Relaxed structures from a DFT study of interstitial Si in Zn2SnO4 (P4122)

They can include metastable forms and reference structures, such as a clean host or a free molecule. Learned potentials proposed many of the starting structures, and made any amorphous part.

A periodic cell (O160SiSn40Zn80, charge +4), relaxed in r2SCAN with forces of up to 0.11 eV/Å left:
281
Lattice="6.133 12.266 -8.6148 6.133 12.266 8.6148 12.266 -6.133 -8.6148" pbc="T T T"
Zn 17.021 6.138 -15.068
O 18.337 7.784 -15.142
O 16.82 3.221 -13.005
O 16.821 6.1 -12.998
O 16.825 9.402 -13.003
Sn 15.328 4.705 -12.924
O 13.827 6.074 -12.853
O 19.961 9.367 -12.861
Zn 18.425 10.874 -12.9
O 13.864 9.351 -12.849
Zn 16.836 7.676 -11.824
O 15.222 10.703 -10.853
Zn 13.658 0.061 -10.839
Sn 13.694 3.088 -10.777
O 12.316 4.565 -10.807
O 15.193 4.555 -10.844
Zn 13.638 6.138 -10.765
Sn 13.703 9.198 -10.762
Sn 19.826 9.192 -10.77
O 12.334 10.702 -10.816
O 18.443 10.702 -10.847
O 12.314 1.564 -10.668
O 15.18 1.589 -10.672
O 12.329 7.704 -10.719
O 15.198 7.719 -10.688
O 18.453 7.699 -10.726
Zn 19.787 12.252 -10.744
O 18.455 13.802 -10.747
O 21.317 13.835 -10.684
Zn 10.7 4.595 -9.695
Zn 16.851 4.596 -9.699
Zn 10.711 10.709 -9.683
Zn 16.86 10.699 -9.664
O 13.807 2.918 -8.671
O 13.835 6.197 -8.672
O 7.721 9.079 -8.681
O 13.854 9.063 -8.702
O 13.856 12.316 -8.674
O 19.966 12.327 -8.668
O 19.961 15.186 -8.709
Zn 12.233 -4.813 -8.602
O 13.861 0.054 -8.633
Zn 12.267 1.492 -8.624
Sn 15.35 1.511 -8.614
O 16.834 6.191 -8.555
Zn 12.265 7.517 -8.618
Zn 18.402 7.504 -8.612
Sn 9.205 7.575 -8.608
Sn 15.338 7.568 -8.611
O 16.85 12.324 -8.565
O 7.701 12.384 -8.631
O 10.721 12.364 -8.568
Zn 12.306 13.629 -8.611
Zn 18.408 13.643 -8.612
Sn 15.355 13.694 -8.62
Sn 21.464 13.706 -8.61
O 10.689 2.875 -8.497
O 10.7 6.181 -8.542
O 10.701 9.064 -8.528
O 16.83 9.052 -8.532
O 16.831 15.188 -8.534
Zn 12.597 -1.468 -8.328
O 10.705 -0.004 -8.294
Zn 19.962 10.702 -7.561
Zn 7.67 4.595 -7.544
Zn 13.847 4.614 -7.526
Zn 7.701 10.713 -7.521
Zn 13.821 10.699 -7.543
Zn 19.949 16.833 -7.549
O 9.281 -4.487 -6.541
O 11.923 -1.322 -6.489
O 9.459 1.336 -6.513
O 12.004 1.312 -6.466
O 15.46 1.584 -6.549
Zn 10.906 6.127 -6.472
Zn 17.03 6.136 -6.454
O 6.07 7.713 -6.511
O 9.351 7.701 -6.541
O 12.216 7.687 -6.52
O 15.478 7.71 -6.538
O 18.343 7.702 -6.504
Sn 4.697 9.215 -6.464
Sn 10.841 9.191 -6.456
Sn 16.965 9.192 -6.464
Zn 10.89 12.249 -6.461
Zn 17.021 12.269 -6.474
O 12.247 13.807 -6.54
O 15.491 13.835 -6.546
O 18.341 13.824 -6.506
O 21.607 13.849 -6.538
O 9.371 13.877 -6.532
Sn 16.979 15.335 -6.461
Zn 17.013 18.397 -6.46
Sn 10.763 -3.078 -6.413
O 9.413 -1.347 -6.39
Si 10.739 0.015 -6.433
Sn 10.833 3.053 -6.443
O 9.324 4.471 -6.39
O 12.224 4.501 -6.415
O 15.481 4.554 -6.375
O 6.069 10.726 -6.415
O 9.351 10.695 -6.381
O 12.212 10.696 -6.41
O 15.482 10.689 -6.386
O 18.335 10.698 -6.446
Sn 10.928 15.309 -6.377
O 12.275 16.827 -6.371
O 15.484 16.816 -6.371
O 18.346 16.838 -6.406
O 21.599 16.84 -6.379
Zn 7.634 1.535 -5.35
Zn 13.846 1.51 -5.363
Zn 7.698 7.705 -5.399
Zn 13.829 7.683 -5.393
Zn 7.711 13.833 -5.384
Zn 13.863 13.827 -5.383
Zn 19.962 13.843 -5.403
Zn 19.897 19.944 -5.36
O 10.692 -0.013 -4.631
O 4.535 3.208 -4.38
O 10.692 3.176 -4.41
O 16.822 3.204 -4.377
O 10.713 6.057 -4.394
O 10.688 9.336 -4.392
O 16.855 9.372 -4.367
Zn 18.415 10.897 -4.42
O 10.699 12.21 -4.366
O 16.832 15.472 -4.385
O 16.835 18.343 -4.354
Zn 6.107 -1.379 -4.286
Sn 9.175 -1.419 -4.274
O 13.823 -0.092 -4.264
O 13.836 3.178 -4.251
Sn 9.208 4.698 -4.323
Sn 15.333 4.695 -4.304
Zn 6.157 4.77 -4.349
Zn 12.279 4.755 -4.306
O 4.565 6.079 -4.347
O 7.72 6.076 -4.281
O 13.834 6.068 -4.255
O 16.832 6.077 -4.348
Sn 9.196 10.832 -4.31
Sn 15.323 10.836 -4.334
Zn 6.132 10.898 -4.311
Zn 12.257 10.893 -4.319
O 7.698 12.216 -4.269
O 13.833 12.211 -4.262
O 16.861 12.18 -4.321
O 10.715 15.461 -4.332
Sn 9.227 16.962 -4.263
Zn 12.291 17.027 -4.258
Sn 15.338 16.968 -4.302
Zn 18.394 17.031 -4.312
O 10.716 18.347 -4.299
O 7.697 -0.054 -4.225
O 7.744 3.178 -4.249
O 7.703 9.34 -4.225
O 13.851 9.334 -4.231
O 19.917 9.389 -4.203
O 19.945 12.204 -4.243
O 13.861 15.459 -4.205
O 19.973 15.467 -4.218
O 13.842 18.347 -4.231
Zn 16.849 13.834 -3.252
Zn 4.582 1.56 -3.227
Zn 10.724 1.581 -3.239
Zn 4.59 7.711 -3.242
Zn 10.695 7.684 -3.249
Zn 16.839 7.693 -3.239
Zn 10.703 13.798 -3.205
Zn 10.719 19.975 -3.184
Zn 16.835 19.963 -3.229
O 9.094 4.538 -2.259
O 6.283 4.574 -2.289
O 15.112 10.721 -2.262
Sn 7.62 3.046 -2.176
Sn 13.694 3.049 -2.167
O 12.32 4.546 -2.226
O 2.918 4.579 -2.231
O 15.179 4.553 -2.24
Zn 13.63 6.114 -2.152
Zn 7.57 6.156 -2.181
Sn 7.556 9.199 -2.154
Sn 13.65 9.184 -2.174
Sn 19.83 9.198 -2.167
O 6.185 10.703 -2.218
O 9.046 10.691 -2.241
O 12.298 10.695 -2.215
Zn 7.511 12.263 -2.157
Zn 13.591 12.269 -2.18
O 9.052 16.814 -2.212
O 12.345 16.835 -2.172
O 15.205 16.806 -2.224
Zn 7.495 -0.003 -2.122
O 9.09 1.544 -2.093
O 6.191 1.595 -2.079
O 6.18 7.685 -2.075
O 9.055 7.704 -2.074
O 12.308 7.675 -2.1
O 15.203 7.753 -2.058
O 9.052 13.841 -2.071
O 12.334 13.838 -2.079
O 15.228 13.822 -2.051
Sn 13.71 15.334 -2.142
Zn 13.653 18.417 -2.139
O 12.335 19.982 -2.076
O 15.198 19.989 -2.058
Sn 13.704 21.483 -2.132
O 2.928 1.621 -2.031
O 18.446 7.734 -2.043
O 18.477 10.739 -1.814
Zn 4.712 4.585 -1.274
Zn 10.725 4.575 -1.068
Zn 16.825 4.576 -1.081
Zn 16.613 10.636 -1.148
Zn 10.681 10.707 -1.079
Zn 10.719 16.844 -1.056
O 7.719 2.915 -0.104
O 1.638 3.101 -0.059
O 7.682 6.187 -0.063
O 13.809 6.2 -0.058
O 7.704 9.059 -0.085
O 13.857 9.096 -0.091
O 7.695 12.323 -0.054
O 13.846 12.324 -0.062
O 7.701 15.19 -0.089
O 13.871 15.181 -0.052
Sn 3.088 1.454 0.029
O 4.441 6.098 0.049
Zn 6.142 7.501 0.007
Zn 12.236 7.511 0.003
Sn 9.191 7.569 0.006
Sn 15.294 7.57 0.001
Zn 12.245 13.649 -0.002
Sn 9.191 13.698 0.001
Sn 15.313 13.696 -0.013
O 13.836 18.468 -0.044
Zn 12.267 19.788 0.007
O 4.45 3.084 0.127
O 10.682 6.189 0.057
O 16.798 6.211 0.076
O 4.581 9.06 0.092
O 10.685 9.062 0.088
O 16.828 9.122 0.13
O 10.697 12.325 0.058
O 10.688 15.189 0.091
O 10.7 18.466 0.062
O 10.677 21.341 0.085
Zn 2.873 4.665 0.483
Zn 7.728 4.571 1.07
Zn 7.688 10.705 1.073
Zn 13.755 10.727 1.057
O 6.078 7.696 2.092
O 9.326 7.715 2.075
O 12.19 7.707 2.097
O 9.334 13.847 2.078
O 12.212 13.831 2.097
Zn 10.892 18.413 2.15
Sn 4.715 9.21 2.176
Sn 10.814 9.205 2.16
O 6.083 10.704 2.225
O 9.333 10.702 2.249
O 12.208 10.703 2.23
Zn 10.867 12.264 2.156
Sn 10.823 15.331 2.157
O 9.327 16.821 2.24
O 12.197 16.831 2.211
O 3.361 4.577 2.319
Zn 4.844 6.147 2.261
Zn 7.69 13.815 3.223
Zn 7.706 7.703 3.258
O 10.686 9.352 4.234
Sn 9.191 10.844 4.32
Zn 6.135 10.902 4.331
O 10.697 12.22 4.263
Sn 9.203 16.977 4.291
O 7.702 9.357 4.41
O 7.702 12.237 4.396
O 6.196 10.727 6.437
O 9.059 10.718 6.396
Zn 7.519 12.275 6.481

A periodic cell (O64SiSn16Zn32, charge +4), relaxed in HSE06:
113
Lattice="6.133 6.133 -8.6148 6.133 -6.133 -8.6148 -6.133 6.133 -8.6148" pbc="T T T"
Zn 4.73 6.127 -23.671
O 4.477 3.18 -21.613
Zn 6.122 4.767 -21.579
O 4.506 6.07 -21.608
O 7.693 3.159 -21.484
Zn 4.538 7.688 -20.44
O 2.887 4.565 -19.464
O 6.219 4.555 -19.528
Sn 7.535 3.022 -19.427
O 6.147 1.556 -19.32
O 9.044 1.595 -19.259
O 2.881 7.728 -19.261
O 2.901 1.611 -19.243
Zn 4.671 4.57 -18.48
O 7.679 0.064 -17.271
O 7.673 2.942 -17.339
O 1.613 3.098 -17.273
O 1.512 9.048 -17.268
O 1.539 0.131 -17.213
O 4.537 0.112 -17.17
Zn 6.124 1.36 -17.214
Sn 9.143 1.446 -17.206
Sn 3.052 1.47 -17.182
O 4.399 6.095 -17.165
O 1.563 6.179 -17.223
Sn 3.038 7.634 -17.209
O 10.631 0.072 -17.107
O 4.411 3.088 -17.073
Zn 0.293 4.655 -16.92
Zn 2.833 4.661 -16.702
Zn 7.615 4.582 -16.163
O 3.164 7.708 -15.156
Zn 4.703 -0.007 -15.078
O 6.052 1.548 -15.133
O 3.21 1.607 -15.136
O 9.251 1.646 -15.144
O -0.125 1.652 -15.11
O -0.399 4.811 -15.085
O -0.329 7.445 -15.053
Sn 4.744 3.045 -14.97
Sn -1.551 3.063 -15.012
Sn -1.501 9.171 -15.028
O -0.119 10.629 -15.024
O 3.327 4.567 -14.872
O 6.099 4.554 -14.945
Zn 4.783 6.139 -14.948
Zn 1.543 1.589 -14.002
Zn 7.629 1.553 -13.958
Zn 1.535 7.607 -13.976
O -1.626 6.114 -13.215
O 4.552 -2.912 -12.99
Sn 3.026 -1.448 -12.957
Zn 6.105 -1.383 -13.025
O -1.625 3.268 -12.989
Sn 9.154 -1.439 -12.916
O 1.548 -0.066 -12.917
O 4.55 -0.104 -12.938
O 4.546 3.192 -12.927
Zn -0.015 4.735 -12.874
O 4.537 6.068 -12.882
O 7.619 -2.903 -12.793
O 7.641 -0.088 -12.84
O 1.533 3.219 -12.811
O 7.697 3.211 -12.796
Sn 3.052 4.68 -12.847
Zn 6.09 4.76 -12.83
O 1.529 6.025 -12.838
Zn 4.546 1.526 -11.821
Zn -1.596 7.706 -11.826
Zn 4.556 7.705 -11.803
O 2.833 -1.576 -10.9
Sn 7.542 -3.068 -10.753
Zn 1.36 0.018 -10.821
Zn 7.487 0.047 -10.805
O 2.884 4.522 -10.801
O -3.228 4.572 -10.821
O 0.021 4.552 -10.806
O 0.023 1.555 -10.692
Sn 1.393 3.053 -10.742
Sn 7.532 3.079 -10.735
O 6.177 4.568 -10.734
Zn 1.351 6.108 -10.731
O 6.17 -4.527 -10.623
O 2.904 1.547 -10.639
O 6.162 1.568 -10.645
O 6.186 -1.543 -10.403
Zn 4.314 -1.63 -9.752
Zn -1.572 4.593 -9.646
Zn 4.524 4.576 -9.643
O 1.526 0.052 -8.675
O 1.552 2.897 -8.671
Zn 6.066 -4.791 -8.569
Zn -0.054 1.351 -8.606
Sn 2.993 1.423 -8.602
Zn 6.083 1.478 -8.6
O 4.514 -3.144 -8.459
O -1.592 2.904 -8.512
O 4.494 2.866 -8.457
O 4.506 -0.002 -8.267
Zn -4.601 4.603 -7.511
Zn 1.507 4.572 -7.547
O 3.263 1.334 -6.489
O -0.093 1.554 -6.509
O 3.235 -1.35 -6.351
Si 4.553 0.009 -6.41
Sn -1.472 3.05 -6.445
O -2.945 4.543 -6.385
O -0.118 4.551 -6.443
O 3.135 4.467 -6.347
Zn 1.468 1.53 -5.315
Sn 2.999 -1.421 -4.245
O 1.541 -0.046 -4.167
Zn 1.344 0.01 -2.071

A periodic cell (O64SiSn16Zn32, charge +3, net moment 1 μB), relaxed in HSE06 with forces of up to 0.22 eV/Å left:
113
Lattice="6.133 6.133 -8.6148 6.133 -6.133 -8.6148 -6.133 6.133 -8.6148" pbc="T T T"
Zn 4.763 6.131 -23.88
O 6.071 4.625 -23.643
Zn 6.298 4.653 -21.683
O 4.634 3.312 -21.592
Sn 3.062 4.649 -21.492
O 7.732 3.204 -21.424
Zn 3.721 7.92 -20.96
O 4.591 6.158 -20.876
O 2.857 4.501 -19.466
Sn 7.612 3.069 -19.371
O 6.149 4.749 -19.392
Si 5.388 6.222 -19.426
O 2.924 1.6 -19.268
O 9.047 1.594 -19.279
O 6.193 1.654 -19.321
O 2.804 7.782 -19.298
Zn 4.267 4.248 -18.206
O 4.603 6.225 -17.958
O 1.517 0.063 -17.281
O 7.705 0.105 -17.272
O 1.592 2.929 -17.31
O 7.714 2.992 -17.331
O 1.651 6.207 -17.284
Sn 3.071 7.625 -17.285
O 1.6 9.09 -17.306
O 4.538 0.028 -17.174
O 10.671 0.116 -17.238
Zn 6.11 1.344 -17.237
Sn 3.026 1.377 -17.198
Sn 9.183 1.486 -17.22
Zn 0.047 7.534 -17.202
O 4.555 2.82 -17.086
Zn 1.562 4.581 -16.14
O 3.292 7.633 -15.238
Zn 4.752 -0.01 -15.089
O -0.115 1.56 -15.082
O 3.19 1.569 -15.144
O 6.043 1.566 -15.141
O 9.371 1.592 -15.128
Sn -1.423 3.124 -15.112
O 6.019 4.599 -15.068
Zn -1.347 6.166 -15.062
O -0.035 7.751 -15.119
Sn -1.407 9.23 -15.061
Sn 4.681 3.056 -15.045
O -0.047 4.593 -15.019
O 3.236 4.58 -14.999
O 9.423 -1.468 -14.915
Zn 4.753 6.166 -14.889
Zn 7.634 1.564 -14.074
Zn 1.538 1.542 -13.989
Zn 1.591 7.652 -14.016
O -1.586 3.308 -13.064
O 4.567 -2.967 -13.037
Sn 3.14 -1.475 -12.956
O 4.599 -0.077 -12.98
O 4.57 3.228 -13.008
O -1.569 6.12 -12.976
Zn 6.174 -1.368 -12.935
O 7.825 -0.014 -12.853
Sn 3.052 4.69 -12.921
Zn -0.003 4.782 -12.914
Zn 6.116 4.761 -12.92
O 1.571 6.069 -12.865
O 4.539 6.063 -12.912
O 7.72 -2.924 -12.834
O 1.622 -0.108 -12.835
O 1.592 3.183 -12.81
O 7.809 3.159 -12.824
Zn 4.638 1.574 -11.882
Zn -1.568 7.701 -11.822
Zn 4.561 7.692 -11.81
O 2.984 -1.621 -10.866
O -3.225 4.576 -10.881
O 2.92 4.587 -10.863
Sn 7.522 -3.091 -10.761
O 6.197 -1.558 -10.843
Zn 1.92 0.04 -10.765
O 0.197 1.404 -10.756
Sn 1.483 3.111 -10.768
O 0.072 4.534 -10.82
O 6.171 4.605 -10.85
Zn 1.387 6.157 -10.769
O 6.183 -4.568 -10.707
Zn 7.452 0.02 -10.748
O 6.18 1.602 -10.685
O 3.013 1.683 -10.657
Sn 7.505 3.131 -10.748
Zn -1.574 4.572 -9.727
Zn 4.56 4.615 -9.719
Zn 4.637 -1.527 -9.65
O 1.638 0.131 -8.685
O 1.6 2.965 -8.714
Zn 6.122 -4.715 -8.622
Sn 3.142 1.512 -8.574
O -1.5 2.85 -8.556
O 4.554 -3.183 -8.529
O 4.601 0.114 -8.546
Zn 0.169 1.493 -8.47
O 4.571 3.007 -8.492
Zn -4.555 4.59 -7.554
Zn 1.557 -1.503 -7.53
Zn 1.584 4.639 -7.52
O -0.064 1.539 -6.505
O 3.221 1.665 -6.522
Sn -1.408 3.07 -6.475
O 3.208 -1.528 -6.389
O -2.915 4.505 -6.391
O -0.036 4.554 -6.402
Zn 1.574 1.571 -5.365
Sn 3.048 -1.354 -4.333
O 1.526 -0.053 -4.269
Zn 1.378 0.017 -2.158

A periodic cell (O64SiSn16Zn32, charge +2), relaxed in HSE06 with forces of up to 0.10 eV/Å left:
113
Lattice="6.133 6.133 -8.6148 6.133 -6.133 -8.6148 -6.133 6.133 -8.6148" pbc="T T T"
O 4.561 3.225 -21.615
O 4.551 6.118 -21.643
Zn 6.127 4.759 -21.538
O 7.723 3.205 -21.435
Zn 4.576 7.646 -20.33
O 2.932 4.561 -19.484
Sn 7.587 3.083 -19.375
O 6.211 4.568 -19.437
O 6.216 1.596 -19.318
O 9.094 1.601 -19.258
O 2.925 1.663 -19.25
O 2.906 7.78 -19.293
Zn 4.586 4.606 -18.314
O 1.585 6.349 -17.369
O 7.808 2.968 -17.314
O 1.528 3.118 -17.302
Sn 3.092 7.681 -17.252
O 1.575 9.116 -17.324
O 4.551 0.09 -17.18
Sn 3.071 1.443 -17.207
Zn 6.105 1.37 -17.24
Sn 9.118 1.389 -17.225
O 4.52 6.231 -17.176
O 10.547 -0.039 -17.143
O 4.503 2.966 -17.136
Si 0.145 3.043 -16.325
Zn 1.917 5.01 -16.135
Zn 1.565 10.697 -16.12
O 0.404 1.621 -15.566
O 0.174 4.412 -15.442
O 9.011 1.335 -15.189
O 3.23 1.623 -15.178
O 6.021 1.577 -15.159
O 3.189 7.742 -15.177
Zn 10.758 -0.119 -15.11
Zn 4.73 0.001 -15.08
Sn 4.718 3.091 -15.076
Zn -1.379 6.019 -15.129
Zn 4.778 6.167 -15.052
O -0.078 7.638 -15.121
O 3.2 -1.568 -14.977
O 6.052 -1.556 -15.016
O 6.076 4.579 -15.008
Sn -1.436 9.138 -15.047
O -0.105 10.695 -15.042
O 3.293 4.6 -14.936
Sn -1.847 2.736 -14.611
Zn 1.645 1.552 -13.97
Zn 1.549 7.692 -13.985
Zn 7.485 1.537 -13.899
O 4.544 -2.915 -13.01
O 4.544 -0.054 -12.976
O 4.527 3.209 -13.012
O -1.526 6.072 -13.009
O 7.727 -2.916 -12.851
Sn 3.061 -1.428 -12.925
Zn 6.116 -1.368 -12.935
Sn 9.195 -1.423 -12.924
O 1.558 -0.065 -12.881
Sn 3.057 4.693 -12.892
Sn -3.099 4.802 -12.859
Zn 6.108 4.775 -12.902
O 1.528 6.022 -12.893
O 4.538 6.072 -12.949
O 7.689 -0.075 -12.837
O 1.533 3.212 -12.827
O 7.694 3.251 -12.814
Zn -0.046 4.705 -12.782
O -1.658 3.307 -12.662
Zn 4.558 1.561 -11.844
Zn -1.519 7.724 -11.849
O 2.933 -1.571 -10.866
O 6.217 -1.543 -10.852
O 2.905 4.53 -10.856
O 6.246 -4.577 -10.77
Sn 7.561 -3.031 -10.821
Zn 1.397 -0.005 -10.755
Zn 7.513 0.054 -10.797
Sn 7.541 3.121 -10.758
O -3.247 4.635 -10.826
O 0.08 4.558 -10.758
O 6.177 4.627 -10.783
Zn 1.359 6.134 -10.779
O 0.084 1.546 -10.674
O 2.925 1.583 -10.662
O 6.183 1.621 -10.727
Sn 1.429 3.051 -10.738
Zn 4.586 -1.499 -9.761
Zn 4.52 4.428 -9.735
Zn -1.569 4.603 -9.68
Zn 6.052 -5.357 -8.952
O 4.925 -3.222 -8.657
O 1.597 2.917 -8.687
O -4.464 6.136 -8.735
O 1.511 6.173 -8.72
O 4.555 0.048 -8.553
O 1.571 0.057 -8.647
Zn 0.006 1.367 -8.588
Sn 3.056 1.418 -8.597
Zn 6.108 1.427 -8.63
O 4.551 2.888 -8.5
O -1.567 2.977 -8.514
Zn 1.565 -1.533 -7.498
Zn 1.532 4.575 -7.54
O 3.211 1.545 -6.543
O -0.081 1.594 -6.513
Sn -1.444 3.085 -6.451
O 3.189 4.484 -6.357
O 3.19 -1.615 -6.279
Zn 1.554 1.602 -5.423
O 1.546 -0.005 -4.27
Zn -1.561 1.574 -3.254
Zn 1.499 0.04 -2.237

A periodic cell (O64SiSn16Zn32), relaxed in HSE06 with forces of up to 0.12 eV/Å left:
113
Lattice="6.133 6.133 -8.6148 6.133 -6.133 -8.6148 -6.133 6.133 -8.6148" pbc="T T T"
Zn 4.732 6.201 -23.647
O 6.149 4.795 -23.543
Sn 3.065 4.728 -21.499
Zn 6.115 4.856 -21.457
O 4.529 6.139 -21.546
O 7.737 3.17 -21.448
O 4.577 3.35 -21.42
Sn 7.591 3.06 -19.385
O 2.872 4.57 -19.428
O 6.249 4.578 -19.386
O 2.94 1.548 -19.322
O 6.239 1.563 -19.317
O 9.081 1.58 -19.291
O 2.915 7.783 -19.308
Zn 4.57 4.561 -18.335
O 1.37 6.503 -17.483
O 1.628 2.71 -17.395
O 7.74 0.055 -17.281
Sn 3.13 1.334 -17.276
O 7.73 2.92 -17.326
Sn 3.027 7.639 -17.263
O 1.568 9.181 -17.345
O 4.627 0.019 -17.184
O 10.71 0.083 -17.173
Zn 0.02 1.358 -17.196
Zn 6.174 1.365 -17.237
Sn 9.212 1.437 -17.235
O 4.475 6.207 -17.22
O 4.547 2.903 -17.147
Zn 1.89 4.137 -16.184
Zn 7.67 4.585 -16.175
Si 0.337 5.709 -16.227
O 0.324 7.079 -15.287
O 3.215 1.562 -15.197
O 9.32 1.581 -15.165
O 3.212 7.722 -15.212
Zn 4.769 -0.032 -15.066
O 6.096 1.52 -15.139
O -0.083 1.692 -15.114
Sn 4.757 3.007 -15.078
Sn -1.536 3.105 -15.052
O 6.065 4.55 -15.052
Zn 4.724 6.107 -15.117
O 3.23 -1.587 -14.987
O 3.325 4.482 -14.965
Sn -1.269 9.271 -14.957
O 9.372 -1.559 -14.938
O -0.423 4.76 -14.884
Zn -1.717 6.387 -14.799
Zn 1.551 1.525 -14.011
Zn 7.697 1.55 -13.983
Zn 1.656 7.637 -13.954
O 4.548 -2.962 -13.045
O 4.566 -0.101 -12.978
O -1.631 3.241 -12.992
O 4.562 3.175 -13.021
O 4.537 6.051 -12.997
Sn 3.074 -1.469 -12.932
Zn 6.135 -1.437 -12.945
O 7.679 -0.071 -12.868
O 1.59 3.184 -12.851
O 7.697 3.214 -12.855
Sn 3.078 4.652 -12.923
Zn -0.052 4.838 -12.874
Zn 6.112 4.753 -12.949
O 7.727 -2.936 -12.844
O 1.618 -0.062 -12.837
O 1.595 6.023 -12.834
O -1.652 6.13 -12.839
Zn 4.529 1.543 -11.884
Zn 4.579 7.669 -11.861
Zn -1.573 1.613 -11.829
Zn -1.543 7.789 -11.783
O 2.968 -1.612 -10.866
O 6.205 -1.616 -10.862
O 2.911 4.53 -10.877
O -3.215 4.566 -10.857
Sn 7.587 -3.102 -10.803
Zn 1.436 0.004 -10.763
Zn 7.412 0.034 -10.841
O 6.166 1.653 -10.824
Sn 1.42 3.061 -10.794
Sn 7.571 3.111 -10.817
O 0.067 4.56 -10.842
O 6.183 4.582 -10.847
Zn 1.417 6.12 -10.756
O 6.184 -4.561 -10.726
O 0.066 1.568 -10.72
O 2.918 1.553 -10.659
Zn 4.61 -1.646 -9.734
Zn -1.549 4.554 -9.723
Zn 4.551 4.634 -9.739
Zn 6.024 1.846 -8.788
O 1.619 0.065 -8.709
Zn -0.043 1.351 -8.657
O 4.436 2.944 -8.694
O 1.52 2.965 -8.727
O -4.543 6.163 -8.692
Sn 2.986 1.543 -8.59
O 4.528 -3.201 -8.495
O 4.966 -0.107 -8.456
O -1.598 2.936 -8.549
Zn -4.57 4.636 -7.494
Zn 1.608 4.584 -7.501
O -0.112 1.539 -6.564
O 2.974 1.462 -6.607
Sn -1.435 3.058 -6.491
O -0.052 4.532 -6.413
O 3.088 -1.576 -6.332
Zn 1.448 1.543 -5.369
Sn 3.021 -1.422 -4.282
O 1.521 -0.068 -4.238
Zn 1.347 0.006 -2.154

A periodic cell (O64SiSn16Zn32, charge +1, net moment 1 μB), relaxed in HSE06 with forces of up to 0.17 eV/Å left:
113
Lattice="6.133 6.133 -8.6148 6.133 -6.133 -8.6148 -6.133 6.133 -8.6148" pbc="T T T"
Zn 4.786 6.156 -23.671
O 4.578 3.174 -21.639
O 4.587 6.048 -21.594
Sn 3.081 4.693 -21.528
Zn 6.152 4.731 -21.521
O 7.729 3.174 -21.445
O 2.929 4.555 -19.467
Sn 7.599 3.051 -19.38
O 6.224 4.543 -19.429
O 2.934 1.57 -19.296
O 6.239 1.556 -19.317
O 9.087 1.573 -19.278
O 2.918 7.732 -19.32
Zn 4.589 4.56 -18.311
O 1.633 2.817 -17.356
O 1.294 6.597 -17.418
O 1.599 9.199 -17.378
O 1.574 0.077 -17.283
O 7.737 0.052 -17.28
O 7.73 2.908 -17.323
Sn 3.048 7.656 -17.268
O 4.604 0.039 -17.177
Zn 0.02 1.412 -17.203
Sn 3.116 1.382 -17.246
Zn 6.163 1.364 -17.231
Sn 9.213 1.431 -17.221
O 4.472 6.21 -17.207
O 10.728 0.09 -17.147
O 4.559 2.914 -17.134
Zn 1.833 4.287 -16.155
Zn 7.637 4.536 -16.168
Si 0.246 5.879 -16.159
O 3.217 1.573 -15.178
O 9.334 1.575 -15.158
O 0.032 7.369 -15.242
O 3.182 7.724 -15.211
Zn 4.769 -0.033 -15.08
O 6.092 1.528 -15.134
O -0.078 1.668 -15.103
Sn 4.747 3.017 -15.067
Zn 4.721 6.11 -15.108
Sn -1.442 9.223 -15.063
O 9.354 -1.584 -14.977
Sn -1.526 3.09 -15.043
O 3.309 4.5 -14.962
O 6.057 4.557 -15.034
O -0.035 10.65 -15.023
O -0.47 4.84 -14.894
Zn 1.571 1.54 -13.998
Zn 7.697 1.533 -14.001
Zn 1.637 7.653 -13.949
O 4.558 -2.957 -13.032
O 4.575 -0.107 -12.993
O -1.602 3.216 -12.992
O 4.561 3.199 -13.02
O 4.535 6.066 -12.989
Sn 3.08 -1.467 -12.933
Zn 6.146 -1.421 -12.947
O 1.589 -0.094 -12.879
O 7.713 -0.087 -12.887
O 7.71 3.202 -12.86
Sn -3.108 4.668 -12.86
Sn 3.074 4.665 -12.915
Zn 6.11 4.774 -12.944
O 1.573 6.028 -12.859
O 7.737 -2.934 -12.835
O 1.577 3.201 -12.842
Zn -0.051 4.798 -12.838
O -1.655 6.083 -12.804
Zn 4.537 1.544 -11.943
Zn 4.584 7.678 -11.85
Zn -1.542 1.543 -11.849
Zn -1.543 7.734 -11.756
O 2.957 -1.599 -10.865
Zn 7.456 0.049 -10.855
O 6.179 1.657 -10.881
O 2.937 4.527 -10.86
Sn 7.598 -3.077 -10.784
O 6.231 -1.576 -10.838
Zn 1.4 -0.022 -10.789
Sn 1.446 3.048 -10.779
Sn 7.599 3.107 -10.836
O 0.088 4.547 -10.805
O -3.201 4.556 -10.835
O 6.199 4.582 -10.841
Zn 1.418 6.117 -10.75
O 6.194 -4.536 -10.709
O 0.086 1.544 -10.716
O 2.965 1.548 -10.671
Zn 4.609 -1.643 -9.747
Zn -1.533 4.565 -9.691
Zn 4.573 4.681 -9.739
Zn 6.042 1.919 -8.927
O 1.627 0.036 -8.672
O 1.593 2.902 -8.719
Zn -0.015 1.352 -8.636
Sn 3.057 1.433 -8.634
O 4.537 -3.183 -8.483
O 4.885 -0.03 -8.462
O -1.57 2.928 -8.537
O 4.492 2.971 -8.511
Zn -4.536 4.633 -7.53
Zn 1.568 4.562 -7.544
O 3.158 1.64 -6.573
O -0.088 1.535 -6.549
Sn -1.433 3.051 -6.475
O -2.909 4.537 -6.375
O -0.051 4.526 -6.417
O 3.068 -1.592 -6.317
Zn 4.23 0.109 -6.133
Zn 1.45 1.561 -5.338
O 1.552 -0.068 -4.243
Zn 1.354 0.022 -2.139
